Computed values

Within r2SCAN, CaGe3Pd (P2/m, #10) is found to have a DOS at the Fermi level of 0.27 per eV per atom. InMn2O5 (Pbam, #55) was studied in r²SCAN+U, where its average Bader charge of Mn equals 1.93 e, its average Bader charge of In equals 2.01 e and its average Bader charge of O equals -1.17 e. Within r²SCAN+U, Cs3Cu2F7 (I4/mmm, #139) is found to have a total magnetic moment per atom of 0.0 μ_B/atom. ordered In0.75Al0.25Sb (P-43m, #215) was studied in r²SCAN+rVV10, where its antimony 5p occupation number per atom equals 3.5 and its DOS-weighted average of E − E_VBM over occupied Sb 5p states equals -2.53 eV. Within r²SCAN+rVV10, Se4Y3 (C2/m, #12) is found to have a CIELAB lightness L* of 45, a CIELAB a* (+ red, − green) of -2, a CIELAB b* of -14 and a chroma in the CIE L*a*b* colour space of 14. Co4Nb4Si7 (I4/mmm, #139) was studied in r2SCAN (remark: metallic, and in good metals electrons carry most of the heat), where its electronic thermal conductivity LσT at room temperature (Wiedemann–Franz) equals 11 W/(m·K), its B/G equals 1.63, its speed of sound (longitudinal) equals 7.73 km s⁻¹, its shear-wave speed cs equals 4.49 km s⁻¹, its average speed of sound equals 4.98 km s⁻¹, its Debye temperature θD equals 633 K and its κ_min equals 1.7 W/(m·K). Within r2SCAN, AsCa2O12W2Y (I41/a, #88) is found to have an electron DOS effective mass of 2.6 m0, an effective DOS Nc (T = 300 K) of 1e+20 cm⁻³, an E_CB2 − E_CB1 of 0.00 eV, a hole effective mass of 7.6 m0, a DOS effective mass m*_DOS (holes) of 11 m0 and a hole effective density of states (Nv) at room temperature of 8.8e+20 cm⁻³. Within r2SCAN, AuBaGe (P213, #198) is found to have a bulk modulus B0 of 56 GPa. Ge3MgPRh6 (P-6m2, #187) was studied in r2SCAN, where its unscreened plasma energy of the conduction electrons equals 3.38 eV, its smallest principal value of unscreened ħω_p equals 3.10 eV, its lowest plasmon excitation energy equals 19.53 eV, its fraction of incident sunlight absorbed by an opaque specimen equals 47 %, its light transmittance τv of a 10 nm layer equals 25 % and its spectral width of the indefinite-permittivity range equals 0.00 eV. Within r2SCAN, FeNbNiRh (Pmmm, #47) is found to have a G of 109 GPa, an E of 280 GPa, a lateral contraction ratio ν of 0.28, a ρ of 9.71 g/cm³, a bulk modulus of 215 GPa and a universal elastic anisotropy index of 0.71. La2P7Pd12 (P-3, #147) was studied in r2SCAN, where its R at λ = 450 nm equals 41 %, its R at λ = 550 nm equals 45 %, its R at λ = 633 nm equals 53 % and its R at λ = 650 nm equals 55 %. BiIn2IrLa (P4/mmm, #123) was studied in r²SCAN+rVV10, where its average Bader charge of La equals 1.51 e, its average Bader charge of Ir equals -1.44 e, its average Bader charge of In equals 0.46 e and its average Bader charge of Bi equals -0.98 e. Na2CaPbCl6 (R3) was studied in r²SCAN+rVV10, where its minimum Na–Cl interatomic distance equals 2.71 Å, its minimum Ca–Cl interatomic distance equals 2.72 Å and its minimum Pb–Cl interatomic distance equals 2.86 Å. Within r2SCAN, AlAu4Mg2Sr (R-3m, #166) is found to have a R at λ = 450 nm of 72 %, a R at λ = 550 nm of 64 %, a R at λ = 633 nm of 63 % and a R at λ = 650 nm of 63 %. Within r2SCAN, BLaMn2Si2 (P4/mmm, #123) is found to have a Drude plasma frequency of 3.69 eV, a root-mean-square Fermi velocity of 5.27 ×10⁵ m/s, a ρ0 × λ of 19.8 ×10⁻¹⁶ Ω m², a lowest free-carrier plasma energy of 3.52 eV, a max. plasma freq. of 4.00 eV and a resistivity–mean free path product along the best axis of 15.2 ×10⁻¹⁶ Ω m². Br2CaIK (Cmcm, #63) was studied in r²SCAN+rVV10, where its energy above the convex hull equals 17 meV atom⁻¹, its E_coh equals 3.56 eV atom⁻¹, its ρ equals 3.57 g/cm³ and its formation energy per atom including spin-orbit coupling equals -2.044 eV atom⁻¹.